Computed values

BaZr(BO3)2 in R-3, ion: H, by: interstitial, directions: 1; HSE06 (on a learned potential's structures, which DFT didn't relax again where its forces were small, with any size correction from that potential's own relaxations, and in HSE06's lattice); hydrogen interstitial migration energy along the most favorable pathway (HSE06) 0.5 eV
V36Au12C25 in Cm; r²SCAN; highest magnetic moment on any atom 2.36 μ_B; magnetization 0.00 T; absolute spin polarisation at the Fermi level 0.00 %; lowest energy among non-FM spin configurations, referenced to FM -65 meV per magnetic atom
Mg6Zr2C in R-3m; r²SCAN; magnetization M 0.00 Bohr magnetons per atom
Na2Y7 in P-3m1; r2SCAN+rVV10 (remark: the magnetic order is undecided); magnetization M 0.30 Bohr magnetons per atom
Zn2B9N9 in P-62m, spin-restricted; r²SCAN; V/N 11.0 A^3/atom
Cr5B3 in I4/mcm, (211) surface plane, spin-restricted; r²SCAN; surface formation energy 3.84 J/m^2
L12 VAl3 in Pm-3m; r²SCAN; density ρ 3.64 g/cm³; energy relative to competing phases 125 meV/atom; E_coh 4.07 eV atom⁻¹; density of states at the Fermi level 0.50 per eV per atom; vs lab value: VAl3 (I4/mmm): density 3.685 g/cm³ (X-ray)
NaSr5Ca2MnMo7O32 in P2; HSE; calculated energy gap including spin-orbit interaction 2.29 eV
Zr2O2N in P-3m1; r²SCAN; modulus of rigidity 64 GPa; modulus of elasticity in tension 174 GPa
HgIn2S4 thiospinel; r²SCAN; formation enthalpy -0.64 eV atom⁻¹
VFe3B4 in Pmm2; r²SCAN; magnetization M 0.78 Bohr magnetons per atom
KC6Sb3 in P-3m1, (0001) surface plane, slab: large; RPBE; RPBE adsorption energy of OH 1.46 eV